{"compound": "AuInO", "space_group": "Cmme", "method": "DFT (PBE)", "DOS near E_F (about ±0.2 eV) [states/eV per atom]": 0.058}
{"compound": "NbHfC2", "space_group": "R-3m", "method": "DFT-LDA", "DOS near E_F (about ±0.2 eV) [states/eV per atom]": 0.322, "average Fermi velocity [10⁵ m/s]": 6.293}